Crystal & Functional & Maximum refractive index over all polarization directions at a wavelength of 1550 nm \\
\hline
chalcopyrite copper aluminum telluride & r²SCAN with the gap of HSE06, with independent particles & 2.86 \\